Calculated properties

[rev-vdW-DF2] BCl/Rh(100): q_ads (Bader) = 0.01 e, work function shift on adsorption at 1 adsorbate per 1.16 nm² = 0.16 eV, largest harmonic frequency of the adsorbed species = 757 1/cm
[rev-vdW-DF2] Ru(EtCp)(dmpd) adsorbed on Ru(10-15) precovered with 1.2 dmpd per nm², 1.69 nm² cell, dmpd: 2,4-dimethylpentadienyl: q_ads (Bader) = -0.54 e, work function change upon adsorption, ΔΦ = -0.52 eV, largest harmonic frequency of the adsorbed species = 3129 1/cm
[rev-vdW-DF2] CH2CH/Ir(100) (remark: some starts fell apart, so it may be short-lived): q_ads (Bader) = -0.30 e, work function shift on adsorption at 1 adsorbate per 1.19 nm² = -0.47 eV, largest harmonic frequency of the adsorbed species = 2979 1/cm
[rev-vdW-DF2] SiH2I2 on Ni/Si-terminated NiSi(111) with 2.6 preadsorbed PF3 per nm², 1.16 nm² cell (remark: it may split as it lands): q_ads (Bader) = 0.12 e, work function change upon adsorption, ΔΦ = -0.45 eV, largest harmonic frequency of the adsorbed species = 2214 1/cm
[rev-vdW-DF2] SiHCl3 adsorbed on the Br-precovered (6.4 nm⁻²), Si-terminated (112) surface of tetragonal WSi2, 1.24 nm² cell (remark: the surface itself rearranges; the layer has a lower arrangement that the search missed): q_ads (Bader) = -0.01 e, work function change upon adsorption, ΔΦ = 0.18 eV, largest harmonic frequency of the adsorbed species = 2235 1/cm
[rev-vdW-DF2] Al(CH3)3 adsorbed on Al/Ni-terminated NiAl(110) precovered with 2.4 dmap per nm², 1.64 nm² cell, dmap: 1-dimethylamino-2-propoxide (remark: the layer has a lower arrangement that the search missed): q_ads (Bader) = 0.00 e, work function change upon adsorption, ΔΦ = 0.05 eV, largest harmonic frequency of the adsorbed species = 3008 1/cm
[rev-vdW-DF2] ring-closed CCHCHCHCH adsorbed on the aluminum-terminated (10-11) face of Ni2Al3: q_ads (Bader) = -1.48 e, work function shift on adsorption at 1 adsorbate per 1.21 nm² = 0.02 eV, largest harmonic frequency of the adsorbed species = 3127 1/cm
[rev-vdW-DF2] C2H5 on Mo(110) with 5.3 preadsorbed Br atoms per nm², 1.12 nm² cell (remark: the layer rearranges into a higher form than its reference, and a lower one may exist): q_ads (Bader) = -0.46 e, work function change upon adsorption, ΔΦ = -0.29 eV, largest harmonic frequency of the adsorbed species = 3029 1/cm
[rev-vdW-DF2] cyclo[CCHCHCHCH] adsorbed on Al-terminated RuAl(100) precovered with 3.7 I per nm², 1.07 nm² cell: q_ads (Bader) = -1.49 e, work function change upon adsorption, ΔΦ = 0.10 eV, largest harmonic frequency of the adsorbed species = 3114 1/cm
[rev-vdW-DF2] MoO2Br2 adsorbed on Si-terminated Mo3Si(110) precovered with 17.7 Mo per nm², 1.35 nm² cell (remark: it may split as it lands): q_ads (Bader) = -2.11 e, work function change upon adsorption, ΔΦ = 0.60 eV, largest harmonic frequency of the adsorbed species = 632 1/cm
[rev-vdW-DF2] SiH3SiHSiH3 adsorbed on Si-terminated NbSi2(10-12) precovered with 9.1 Cl per nm², 1.53 nm² cell (remark: the surface itself rearranges; the layer rearranges into a higher form than its reference, and a lower one may exist; the layer has a lower arrangement that the search missed; the search may have missed a lower arrangement of the layer; may include a further rebuilding of the surface): q_ads (Bader) = 0.31 e, work function change upon adsorption, ΔΦ = -0.07 eV, largest harmonic frequency of the adsorbed species = 2197 1/cm
[r2SCAN+rVV10] BCl3/m-WO3(001) (clean surface), coverage 0.92 per nm², intact: adsorbate net charge from Bader analysis = 0.15 e, adsorbate-induced shift of the vacuum level = 0.77 eV
[rev-vdW-DF2] AlH3(N(CH3)3) adsorbed on Al/Rh-terminated RhAl(110) precovered with 15.8 Al per nm², 1.01 nm² cell (remark: the surface itself rearranges; an adsorbed state may be short-lived): q_ads (Bader) = -0.52 e, work function change upon adsorption, ΔΦ = -1.29 eV, largest harmonic frequency of the adsorbed species = 3048 1/cm
[rev-vdW-DF2] SiH2CH3 adsorbed on Co/Si-terminated CoSi(100) precovered with 4.3 PF3 per nm², 1.17 nm² cell: q_ads (Bader) = 0.20 e, work function change upon adsorption, ΔΦ = -0.28 eV, largest harmonic frequency of the adsorbed species = 3083 1/cm
[r2SCAN+rVV10] hydroxylated bixbyite In2O3(111) (3.4 bridging OH per nm²) with adsorbed SiF4, coverage 0.56 per nm², intact: adsorbate net charge from Bader analysis = -0.07 e, adsorbate-induced shift of the vacuum level = 0.82 eV
[rev-vdW-DF2] atomic H on RuSi(110) (CsCl structure, Ru/Si termination) precovered with 6.2 N nm⁻², 0.97 nm² cell (remark: the surface itself rearranges): q_ads (Bader) = -0.13 e, work function change upon adsorption, ΔΦ = 0.01 eV, largest harmonic frequency of the adsorbed species = 1813 1/cm